r²SCAN run on Sr3MgO (Pm-3m), B substituting for O, 1 in 8 finished: lattice parameter a = 5.365 Å, mean distance between the dopant and its 6 nearest neighbours = 2.808 Å, volume change per atom = 3.447 %
vdW-DF-cx run on ordered Mg0.25Zn0.75Cu (P4/mmm, No. 123), In_Zn (site 3 of 3), site fraction 1/12 finished: average DOS within approximately ±0.4 eV of the Fermi level = 0.253 states/eV per atom
r²SCAN run on Cu4ZnAl3 (Pmma, No. 51) finished: lattice parameter a = 8.443 Å, lattice parameter b = 5.555 Å, lattice parameter c = 4.368 Å
PBEsol run on half-Heusler ErNiSb, Si_Sb, site fraction 1/8 finished: average DOS within approximately ±0.4 eV of the Fermi level = 1.906 states/eV per atom, spin polarization P close to the Fermi level = -79.48 %, total magnetic moment per cell = 23.39 Bohr magnetons, largest on-site spin moment = 2.679 Bohr magnetons
PET-MAD-S 1.6 (machine-learned potential) run on Sr2Pt3AgAl4 (P-4m2, No. 115), V_Al⁰ (site 2 of 3), 30-atom supercell, elemental reference states finished: formation energy E_f = 2.11 eV
mBEEF run on Y3Sc2AlIn2N8 (P2/m, No. 10) finished: volume = 12.6 Å^3/atom
r²SCAN run on Co3NiSi2 (Pmn21, No. 31) finished: lattice parameter a = 3.704 Å, lattice parameter b = 4.864 Å, lattice parameter c = 7.001 Å
HSE06 run on MgZrRh(001) surface (Pnma, No. 62), thickness t = 12.2 Å finished: theoretical band gap = 0.00 eV
rev-vdW-DF2 run on MnZnGa2 (P4/mmm, No. 123), Re_Mn, site fraction 1/8 finished: average DOS within approximately ±0.4 eV of the Fermi level = 0.408 states/eV per atom, spin polarization P close to the Fermi level = -4.05 %, total magnetic moment per cell = 2.113 Bohr magnetons, largest on-site spin moment = 2.902 Bohr magnetons
r²SCANh run on t-HfO2, Re_Hf, site fraction 1/16 finished: theoretical occupied-unoccupied gap = 1.577 eV, total magnetic moment per cell = 1 Bohr magnetons, largest on-site spin moment = 0.595 Bohr magnetons
r²SCAN+SOC run on Zr2Ta4C5Si (Pm, No. 6) finished: average DOS within approximately ±0.4 eV of the Fermi level = 0.292 states/eV per atom
r²SCAN run on TiSiGe (Fdd2, No. 43) finished: average DOS within approximately ±0.4 eV of the Fermi level = 0.336 states/eV per atom, formation energy referenced to the Fddd phases of TiSi2 and TiGe2 = 25.59 meV atom⁻¹
PBEsol run on Mg6Cd9Bi2Se13 (Cm, No. 8), dopant pair: middle finished: theoretical maximum bandgap in the neighbourhood of the Fermi energy = 0.319 eV, theoretical occupied-unoccupied gap = 0.319 eV
HSE06 run on SrZr2Pt2 (I4/mmm, No. 139), O_i⁰, 25-atom supercell, elemental reference states (remark: doubtful: it includes the strain energy of another functional's geometry) finished: formation energy E_f = -3.19 eV
sX-LDA run on MgPbSe2 (R3m), (11-20) surface, 6.0 Å film finished: theoretical Eg^dir = 2.021 eV
PBEsol run on LaScZnIn (P42/mmc, No. 131) finished: Debye temperature ΘD from the average sound velocity = 189.3 K